First-principles data

Formula	Space group	Case	Method	Remark	Result
monoclinic HfO2	-	vacancy–hydrogen complex (V_Hf–H_i), total magnetization (μB): 0 for q = +1, 1 for q = 0, metastable minimum for q = 0	DD-r2SCAN	-	transition level ε(+/0) measured from the VBM 1.92 eV; transition level ε(+/0) measured down from the CBM 4.66 eV
MgZn7Se8	F-43m	Bi on Zn's site, an ordered alloy, on the 4b site with 4 Se neighbours at a mean 2.47 Å	DD-RSH-CAM	spin-orbit coupling matters here, and is left out; a charge may not be stable; a lower state may be missing	transition level ε(2+/+) measured from the VBM 0.29 eV; transition level ε(2+/+) measured down from the CBM 2.91 eV
theta-Al2O3	-	hydrogen interstitial (H_i), spin magnetic moments of 1 and 0 μB in charge states 0 and -1, respectively	hybrid DFT (HSE06)	one charge is never the lowest (negative U)	transition level ε(0/−) measured from the VBM 3.27 eV; transition level ε(0/−) measured down from the CBM 3.31 eV
Zn4SeS3	P-43m	carbon at the sulfur position (C_S), chemically ordered alloy	hybrid DFT (HSE06)	a charge may not be stable; the host's gap may be too narrow	transition level ε(3+/2+) measured from the VBM 0.33 eV; transition level ε(3+/2+) measured down from the CBM 2.70 eV; transition level ε(2+/+) measured from the VBM 0.38 eV; transition level ε(2+/+) measured down from the CBM 2.65 eV; transition level ε(+/0) measured from the VBM 0.40 eV; transition level ε(+/0) measured down from the CBM 2.63 eV
diamond cubic Si	-	gold–manganese complex (Au_Si–Mn_i), spin magnetic moments of 3 and 4 μB in charge states +1 and 0, respectively	DD-r2SCAN	may be a broken-symmetry spin state	transition level ε(+/0) measured from the VBM 0.47 eV; transition level ε(+/0) measured down from the CBM 0.68 eV
wurtzite GaN	P63mc	Li on Ga's site next to interstitial Be, net spin 1 μB at charge +1 and 0 μB at charge 0	DD-r2SCAN	it has rearranged away from the named sites; the same atoms are lower as another defect	transition level ε(+/0) measured from the VBM 0.51 eV; transition level ε(+/0) measured down from the CBM 3.18 eV
3C-GaP	-	silicon–vacancy complex (Si_Ga–V_Ga), most favourable atomic arrangement for each defect charge	hybrid DFT (HSE06)	not checked against measurements	transition level ε(−/2−) measured from the VBM 0.87 eV; rate of change with pressure of ET − EV for the (-1/-2) level -12 meV/GPa; d[EC − ε(-1/-2)]/dP -8 meV/GPa
BN	F-43m	Be on B's site next to Mg on B's site, in its lowest form at each charge	DD-r2SCAN	the pair may not be bound; not checked against measurements	transition level ε(−/2−) measured from the VBM 2.21 eV; rate of change with pressure of ET − EV for the (-1/-2) level 5 meV/GPa; d[EC − ε(-1/-2)]/dP -1 meV/GPa
Ge4SeS3	P-1	interstitial B, an ordered alloy	G₀W₀@r2SCAN + r2SCAN+rVV10 relaxation energies	a lower state may be missing; a charge may not be stable; not converged with the cell's size; not checked against measurements	transition level ε(3+/2+) measured from the VBM 0.43 eV; transition level ε(2+/+) measured from the VBM 0.37 eV
monoclinic As2Se3	-	chromium interstitial (Cr_i)	DD-RSH-CAM	a lower state may be missing; less sure for a partly filled d or f shell; the guest may have taken a host atom's site; this method missed its lab check	transition level ε(+/2−) measured from the VBM 1.59 eV; transition level ε(+/2−) measured down from the CBM 0.57 eV
bixbyite In2O3	Ia-3	Mo on In's site next to Zn on In's site, in its lowest form at each charge	hybrid DFT (HSE06)	not checked against measurements	transition level ε(2+/+) measured from the VBM 1.96 eV; rate of change with pressure of ET − EV for the (+2/+1) level -12 meV/GPa; d[EC − ε(+2/+1)]/dP 49 meV/GPa
monoclinic Ga2O3	-	carbon–vacancy complex (C_O–V_O), O sites with 3 Ga ligands, mean bond length 1.91 Å, and 4 Ga ligands, mean bond length 2.01 Å, net spin moment 0 μB when the charge is 0 and 1 μB when it is -1	DD-r2SCAN	one charge is never the lowest (negative U)	transition level ε(0/−) measured from the VBM 4.57 eV; transition level ε(0/−) measured down from the CBM 0.97 eV